crystal, symmetry, system, functional, remark, result
"GaN(0001) with a full mixed monolayer on the first-layer Ga atoms (75% OH, 25% H2O)", -, "band of the Ga-O stretch of OH bonded to Ga (mixed with the torsion of OH bonded to Ga; motion of the slab's own bonds; 10 modes per cell), computational cell 1.0 nm² in area", r²SCAN+rVV10, not checked against measurements; the slab has an unscreened polarization field, absolute IR intensity A per cell (E-field perpendicular to the surface) 110 km/mol
"surface reaction AlH(CH3)Br_ads → AlHBr_ads + CH3_ads on Al3Ta(110), Al termination", -, -, rev-vdW-DF2, this method missed its lab check; the top lies below the separated reactants or products, "intrinsic activation energy of the surface step, from the adsorbed reactant 0.50 eV; Ea,app (from the gas-phase reactant) -1.55 eV"
gas-phase reaction Co(MeCp)(C2H4)2 + NH3 → Co(NH2)(C2H4)2 + MeCpH, -, -, transition-state theory on ωB97M(2)//PBE0-D3(BJ), not checked against measurements; far from the other functionals; the products need a change of spin; the barrier from the reactants' complex may be much higher, log10 of the pseudo-first-order rate coefficient (s⁻¹) at 200 °C under 100 Pa of the co-reactant -37.4; log10 of the pseudo-first-order rate coefficient (s⁻¹) at 300 °C under 100 Pa of the co-reactant -30.2; log10 of the pseudo-first-order rate coefficient (s⁻¹) at 400 °C under 100 Pa of the co-reactant -25.1
hcp Ru, No. 194, substitutional Y, DFT-PBEsol, this method missed its lab check, formation energy change ΔE_form for a -1.5% hydrostatic change in cell volume 297 meV; formation energy change ΔE_form for a +1.5% hydrostatic change in cell volume -297 meV; E_f(ε) − E_f(0) for biaxial strain ε = -2% in the (001) plane 451 meV; E_f(ε) − E_f(0) for biaxial strain ε = +2% in the (001) plane -459 meV; change in defect formation energy at -1% strain under uniaxial stress along [100] 80 meV; change in defect formation energy at +1% strain under uniaxial stress along [100] -86 meV
perovskite-phase BaTiO3 with Zr occupying 1 of the Ti sites in 8 formula units, -, "R3m, fully optimized at zero pressure, pseudocubic axes ordered a ≤ b ≤ c, single-domain fixed-cell response at 0 K", r²SCAN+rVV10 with PBEsol's Born charges and ε∞, "this method missed its lab check; the cell is polar, so this may be a frozen ferroelectric's response", "large-signal εr (E ∥ c, ±1 MV/cm) 41.8; field-induced polarization at 1 MV/cm along c (stiffer field polarity) 3.27 μC cm⁻²; energy-storage density W at E = 1 MV/cm (E ∥ c, stiffer polarity) 1.60 J/cm³; P_ind (1 MV/cm, c axis, softer polarity) 3.97 μC cm⁻²; stored energy density W at E = 1 MV/cm (E ∥ c, softer sense) 2.07 J/cm³"
clean (110) surface of RuAl, -, "surface Ru atom (bonded to 6 Al and 4 Ru, and to 2 C of the adsorbate; 0.2 Å above the adsorbate-free surface's top heavy atom) beside intact adsorbed thiophene, adsorbed at a surface density of 1.00 × 10¹⁴ per cm²", RPBE ΔSCF on r²SCAN+rVV10 geometries, "its lab check passed, but had no case like this; at best metastable, as a reacted form is lower", ΔEB(Ru 3d5/2) relative to the substrate line 0.29 eV
gas-phase reaction SnCl3(NHtBu) → SnCl3 + NHtBu, -, -, ωB97M-V//PBE0-D3(BJ), not checked against measurements, bond dissociation enthalpy (BDE) at 298 K 281.9 kJ mol⁻¹; Gibbs free energy change of the reaction at 298 K and 1 bar 225 kJ mol⁻¹; Gibbs free energy change of the reaction at 500 K and 1 bar 184 kJ mol⁻¹; Gibbs free energy change of the reaction at 700 K and 1 bar 143 kJ mol⁻¹
Co⁻ + CO channel in DEA to Co(CO) in the gas phase, -, -, CCSD(T)//ωB97X-D3(BJ), not checked against measurements, thermodynamic energy threshold E_thr at 0 K 0.26 eV
OH-covered wurtzite ZnO(0001) with 5.6 bridging OH groups per nm², -, "reaction O-H* + SnBr4 → O-SnBr3* + HBr (first ligand exchange), slab model with a 1.08 nm² lateral cell", r²SCAN+rVV10, the polar slab has an unscreened field; the saddle covers only a later part of the step; the saddle may be that of another motion, "zero-point correction to Ea from the adsorbed state -0.16 eV; zero-point vibrational contribution to the energy of the activated complex, relative to the separated reactants -0.11 eV"
low-density amorphous InGaZnO4 (4.75 g/cm³) with one O atom replaced by N, -, at an O site with original bond lengths of 1.83 and 1.85 Å (Ga–O) and 1.90 Å (Zn–O), HSE06 (relaxed in HSE06), "a learned potential made the glass; not checked against measurements, and a related check on crystals missed; one site in one model; includes a lasting rearrangement of the glass", (+/0) defect level below the bottom of the conduction band 1.48 eV; (+/-) defect level above the top of the valence band 1.71 eV; (+/0) defect level above the top of the valence band 1.16 eV
clean Ge(111)-(2×2) adatom reconstruction, -, "reaction SiH2Cl2(g) → SiHCl2* + H* (dissociative adsorption; SiHCl2 goes to the Ge rest atom and H to the Ge adatom) at an adatom and the nearest rest atom (bare Ge and bare Ge), slab model with a 1.66 nm² lateral cell", transition-state theory on r²SCAN+rVV10, this method missed its lab check on barriers, "base-10 logarithm of the per-site rate (s⁻¹, per free site) of barrier crossing from the gas at 1 Torr and 300 °C -1.6; base-10 logarithm of the per-site rate (s⁻¹, per free site) of barrier crossing from the gas at 1 Torr and 400 °C -1.2; base-10 logarithm of the per-site rate (s⁻¹, per free site) of barrier crossing from the gas at 1 Torr and 500 °C -0.9; log10 k (s⁻¹) for barrier crossing from the adsorbed state, 300 °C 6.2; log10 k (s⁻¹) for barrier crossing from the adsorbed state, 400 °C 6.9; log10 k (s⁻¹) for barrier crossing from the adsorbed state, 500 °C 7.5"
layered hexagonal (held flat) GaN with Ca on 33.3% of the cation sites and Ta on 16.7% of the cation sites, -, "stress-free, one quasi-random Ga24Ca16Ta8N48 cell", r²SCAN+rVV10, -, average AIM (Bader) charge of Ga 1.62 e; average AIM (Bader) charge of Ta 2.51 e; average AIM (Bader) charge of Ca 1.44 e; average AIM (Bader) charge of N -1.71 e
O2_S in free-standing monolayer 1T-HfS2, -, -, DFT-HSE06, "a shallow level, mostly set by the cell's size; depends on the cell's size; one charge is never the lowest in HSE06 (negative U); such values missed their lab check", (-/2-) defect level above the top of the valence band 0.66 eV; (-/2-) defect level below the bottom of the conduction band 1.53 eV; position of the -1/-2 defect transition level relative to E_vac -6.40 eV
zinc blende ZnSe, -, Cu interstitial, DD-RSH-CAM + a hydrogenic model with r²SCAN's band mass, a lower state may be missing; less sure for a partly filled d or f shell; this method missed its lab check, (+/0) defect level above the top of the valence band 3.06 eV; (+/0) defect level below the bottom of the conduction band 0.02 eV
monoclinic HfO2, -, "Ru interstitial, net spin moment: 2 μB for charge +4, 1 μB for charge +3", HISS, an unsure charge correction; such values missed their lab check, free-to-bound emission linewidth at 0 K (electron capture in charge state +4) 0.54 eV
Ni(C5H7O2)2 adsorbed on the (111) facet of Ni, -, acac: acetylacetonate, detailed balance with unit sticking on r²SCAN+rVV10//rev-vdW-DF2, the same calculation in rev-vdW-DF2 missed its lab check on binding energies; its magnetic state may differ from rev-vdW-DF2's, base-10 logarithm of the desorption rate constant in s⁻¹ at 200 °C -10.7; base-10 logarithm of the desorption rate constant in s⁻¹ at 300 °C -5.2; base-10 logarithm of the desorption rate constant in s⁻¹ at 400 °C -1.3
β-Si3N4, No. 176, "antisite Si on the N sublattice adjacent to the N vacancy, charge -3, spin 1/2, on the N site with 3 Si at a mean 1.74 Å and the N site with 3 Si at a mean 1.74 Å, about C1 symmetry, nucleus: Si with 3 N at 1.85 to 1.90 Å and 1 Si at 2.34 Å, with the most spin", DFT-HSE06, the isotropic part lacks core polarization, ²⁹Si a_iso -334 MHz; anisotropic ²⁹Si hyperfine constant b (A∥ = a + 2b) -17.3 MHz
CH3NH_ad on N-term. ε-TaN(10-11), -, -, r²SCAN+rVV10//rev-vdW-DF2, the same calculation in rev-vdW-DF2 missed its lab check, "ΔEf (vs. CH4(g), NH3(g), H2(g)) -1.04 eV"
hydroxyl-covered hexagonal La2O3(0001) bearing 10.0 OH groups per square nanometer, -, "N atom (in C6H16HfN2; bonded to 2 C and Hf; one of 2 alike) of the adsorbed product of the step O-H* + O-Hf(NEtMe)3* → (O)2Hf(NEtMe)2* + HNEtMe (earlier: Hf(NEtMe)4 binds at O-H and loses NEtMe as HNEtMe), adsorbed at a surface density of 0.83 × 10¹⁴ per cm²", r²SCAN on r²SCAN+rVV10 geometries, "one of several forms of this termination; the surface is metastable, as it has a lower form; the product may have lower forms; a little less sure, as it converged slowly", q_Bader(N) with the core hole (hole charge included) -1.20 e; core-hole-induced increase in the adsorbate's Bader electron count (overestimates CT) 0.20
gas-phase dissociative ionization e⁻ + n-C4F9 → C2F5⁺ + C2F4 + 2 e⁻, -, parent molecule: nonafluorobutyl radical, PBE0-D3(BJ)//ωB97X-D3(BJ), not checked against measurements, thermodynamic energy threshold E_thr at 0 K 10.77 eV
amorphous In-Ga oxide (In:Ga = 1:1), -, "Ga atom (bonded to 5 O; 3.65 Å from the defect) at interstitial H (charge +1; as a hydroxyl; nearest metals In at 2.6 Å, In at 2.7 Å, Ga at 2.8 Å, In at 2.8 Å and Ga at 2.9 Å)", LAK on r²SCAN geometries, such values missed their lab check; a learned potential made the glass, gallium-71 quadrupolar coupling C_Q -19.8 MHz
Cl/Co(0001) adlayer system with atomic Cl, -, slab area 0.85 × 10⁻¹⁴ cm² per cell, rev-vdW-DF2, not checked against measurements, "ΔEf per adsorbate at 1.2 nm^-2 vs. Cl2(g), mean -2.37 eV; ΔEf per adsorbate at 2.4 nm^-2 vs. Cl2(g), mean -2.38 eV; ΔEf per adsorbate at 4.7 nm^-2 vs. Cl2(g), mean -2.36 eV; ΔEf per adsorbate at 5.9 nm^-2 vs. Cl2(g), mean -2.33 eV; ΔEf per adsorbate at 7.1 nm^-2 vs. Cl2(g), mean -2.28 eV; ΔEf per adsorbate at 8.2 nm^-2 vs. Cl2(g), mean -2.20 eV"
interstitial oxygen at the coincidence boundary between B20-type CoSi(001) and the Ti-terminated TiN(111) surface, -, "one solute per 1.15 nm² of interface, lattice-matched at 6:15 surface cells with a 0° twist, mismatch strain of 1.5% and -2.4% taken up by TiN", DFT-r2SCAN, "not checked against measurements; an idealized interface, with no sites tried inside the TiN; may not be fully relaxed; the host has moments that may be an artifact; the interface was relaxed in a higher electronic state; the conductor would break within itself first", "EFS^seg, bulk CoSi interstitial site to CoSi fracture surface (negative if bound) -4.05 eV"
"Ta(NMe2)5 adsorbed on Si(111), with one CH3 on each top Si atom", -, "non-dissociative adsorption, θ = 0.87 nm⁻²", ωB97M-V//r²SCAN+rVV10, not checked against measurements, Ead (negative values indicate attraction to the surface) -0.72 eV
process MnF4(g) + e⁻ → MnF3(g) + F⁺(g) + 2e⁻, -, -, B2GP-PLYP-D3(BJ)//ωB97X-D3(BJ), not checked against measurements, thermodynamic energy threshold E_thr at 0 K 19.66 eV
"Br⁻ formation from gaseous MgBr2 by electron-induced ion-pair dissociation, leaving MgBr⁺", -, -, ωB97M-V//ωB97X-D3(BJ), not checked against measurements, thermodynamic energy threshold E_thr at 0 K 8.39 eV
"Ir(111), with a quarter layer of O in fcc hollows (2×2)", -, "N atom (bonded to 2 C and Hf; N-C 1.45 Å, N-Hf 2.09 Å) of intact adsorbed HfCp(NMe2)3, coverage 0.98 per nm²", r²SCAN ΔSCF on r²SCAN+rVV10 geometries, "not checked against measurements; the hole is probably overscreened in this small cell; a charge-transfer final state, so the main line may lie higher", "work-function-corrected N 1s BE shift (adsorbate-free surface Φ added) relative to N coordinated to 2 C and one Hf in tris(dimethylamino)cyclopentadienylhafnium vapor 0.28 eV; final-state (screening) part of the N 1s shift (relative to N bonded to 2 C and Hf in gaseous HfCp(NMe2)3, after adding the adsorbate-free surface's work function) -1.47 eV"
"near-interfacial V_O in model 2 of an amorphous SiO2/InGaZnO4 bilayer, both layers amorphous", -, "0.5 Å into the amorphous InGaZnO4 from interface 2, total charge +2, reaction: H in the O vacancy + H on a nearby anion → the vacancy + H2", HSE06 + transition-state theory with a kT/h prefactor, "one path at one site in one model; an end point may not be fully relaxed; more than one step, with one saddle converged; not checked against measurements", "lg(kf/s⁻¹), ZPE-corrected, at 125 °C -14.9; lg(kf/s⁻¹), ZPE-corrected, at 400 °C -3.3"
M-phase (P21/c) ZrO2 (010) film with 6 layers of metal ions and vacuum on both sides, -, H2O uptake: 4 per 27 Å² per face, r²SCAN on r²SCAN+rVV10 geometries, not checked against measurements, relative energy ΔE taking the bulk m-phase (P21/c) and isolated H2O at 0 K as zero -273.6 meV per cation
SiHF2* → SiF2* + H* on Co/Si-terminated CoSi(100), -, -, RPBE//rev-vdW-DF2, "a stray imaginary mode, so a lower structure may lie near; no saddle was found on the path", "barrier along the proposed path, relative to the adsorbed reactant 0.16 eV"
isolated neutral Rb–W diatomic system, -, lowest electronic state identified, scalar-relativistic r²SCAN, -, energy of the HOMO with the atoms 2.4 Å apart -3.23 eV; energy of the HOMO with the atoms 2.6 Å apart -3.13 eV; energy of the HOMO with the atoms 2.8 Å apart -3.07 eV
"anatase TiO2:Gd,Ta (1 Gd and 1 Ta at Ti sites, 8-formula-unit cell)", -, "stress-free P1 structure, lowest-energy arrangement identified, parent anatase axes, a ≤ b", DFT (LDA), not checked against measurements, "a 3.746 angstrom; unit-cell edge length b 3.791 angstrom; length of lattice vector c 10.131 angstrom; cell volume divided by the number of formula units 35.96 Å³; largest deviation of α, β or γ from 90° 1.0 °"